First-principles data

With GAM, we obtain for orthorhombic Cd₂ZnS₃ in Pmn2₁, No. 31 a calculated band-gap energy of 1.71 eV.

With HSE06 hybrid DFT, we obtain for orthorhombic Cs₄Pb₂Cl₄IBr₃ in Amm2, No. 38 a calculated band-gap energy of 3.34 eV.

Calculations on a sheet of VOBr2 in Immm (3 layers) with HISS yield a calculated band-gap energy of 1.55 eV.

Calculations on tetragonal TaRh₂Ni in I4/mmm, No. 139 with mBEEF yield a calculated band-gap energy of 0.00 eV.

Calculations on a (112̄0)-oriented rhombohedral MgCd₃ZnTe₅ surface in R3m, No. 160 (thickness t = 4.5 Å) with HSE06 hybrid DFT yield a calculated band-gap energy of 2.96 eV.

With HSE06 hybrid DFT, we obtain for a (100)-oriented tetragonal Fe₂PtNi surface in I4̄m2, No. 119 (thickness t = 7.3 Å) a calculated band-gap energy of 0.00 eV.

Calculations on tetragonal Sc₂NiPtCu₂Sn₂ in P4̄m2, No. 115 with GGA-PBEsol yield a calculated band-gap energy of 0.00 eV.

With r2SCAN+D3(BJ)-ATM, we obtain for a (112̄0)-oriented hexagonal Nb₄AlGeC₂ surface in P6̄m2, No. 187 (thickness t = 7.9 Å) a calculated band-gap energy of 0.00 eV.

Calculations on monoclinic Sr₂NiGe₂ in C2/m, No. 12 with HSE06 hybrid DFT yield a calculated band-gap energy of 0.00 eV.

With r2SCAN meta-GGA, we obtain for a slab model of the (100) surface of Zr₂AlSi₂ (~8 Å thick, indexed on the ordered crystal's axes, outermost Al replaced by Sn) a calculated band-gap energy of 0.00 eV.

With r2SCAN meta-GGA, we obtain for hexagonal YScPd in P6̄2m, No. 189 a calculated band-gap energy of 0.00 eV.

Calculations on rhombohedral SrCu in R3̄m, No. 166 with HSE06 hybrid DFT yield a calculated band-gap energy of 0.00 eV.